{"formula": "polar orthorhombic (Pca21) HfO2", "case": "(101) film at +2% biaxial strain, uniform polarization reversal with oxygen crossing the cation planes, through Pbcm", "xc": "PBEsol", "remark": "the same calculation in r2SCAN+rVV10 missed its lab check; real films switch at far lower fields", "ideal coercive field from the steepest point of the switching energy profile, forward [MV/cm]": 19.5, "intrinsic Ec from the steepest slope of the path (backward) [MV/cm]": 19.5}
{"formula": "uncovered (0001) face of ruthenium", "case": "Cl atom (bonded to 3 Ru of the surface) of reacted BCl3 (split into BCl2 (on Ru) and Cl (on Ru)), surface concentration Γ = 0.99 nm⁻²", "xc": "PBEsol ΔSCF on r²SCAN+rVV10 geometries", "remark": "its lab check passed, but had no case like this; other products may be lower", "BE(Cl 2p3/2) relative to the Fermi edge with single-line experimental calibration [eV]": 198.93}
{"formula": "Si28B6P4O75 glass (a borophosphosilicate with Si, B and P in the atomic proportions 14:3:2)", "case": "reaction P-O + H2 → P-H + H-O of one molecule with one P-O bond, at one 1.57 Å bond picked for a low product, with the attacked P bonded to 4 O, and the leaving O to 1 P and 1 Si at an angle of 163° to the bond, at the transition state", "xc": "r²SCAN+rVV10", "remark": "the glass is a bond-switching model; the highest of 2 saddles; the H passes by way of another atom; a higher saddle may lie on the way", "imaginary frequency ωi of the unstable mode in an otherwise rigid glass [1/cm]": 1462, "P–O distance (attacked atom to leaving atom) [Å]": 1.56, "d(P–H) between the attacked atom and the attacking atom from the molecule [Å]": 1.86, "interatomic distance between the reacting molecule's attacking H and the migrating H [Å]": 1.11, "interatomic distance between the departing O and the migrating H [Å]": 2.63}
{"formula": "the reaction MoO(acac)* → MoO* + acac* on Mo(110)", "case": "acac: acetylacetonate", "xc": "r²SCAN+rVV10//rev-vdW-DF2", "remark": "the same calculation in rev-vdW-DF2 missed its lab check; the barrier may be far too high, as the path may not begin at the reactant's lowest pose", "activation energy from the adsorbed reactant [eV]": 1.04}